Computed values

[GGA-PBEsol] Hf4Ru3Ir (100) surface (I4/mmm), 4.6 Å film: E_surf = 2.16 J m-2
[LDA] Ta3V (110) surface (Fm-3m), 9.1 Å film: E_surf = 2.83 J m-2
[HISS] TaMo6 (I4/mmm), (100) surface, 7.9 Å film (remark: doubtful: it includes the strain energy of another functional's geometry): E_surf = 4.09 J m-2
[GGA-PBEsol] InGa3AlP5 (100) surface (Imm2), 3.9 Å film: E_surf = 0.69 J m-2
[GGA-PBEsol] MoRuAl4 (010) surface (Cmmm), 8.5 Å film: E_surf = 1.12 J m-2
[r²SCAN] La5Ag4Cu (101) surface (P4/mmm), 3.6 Å film: E_surf = 1.04 J m-2
[HISS] MgPt3 (Pm-3m), (311) surface, 10.6 Å film (remark: doubtful: it includes the strain energy of another functional's geometry): E_surf = 2.01 J m-2
[GGA-PBEsol] SrRuGe3 (I4mm), (100) surface, 8.9 Å film: E_surf = 1.03 J m-2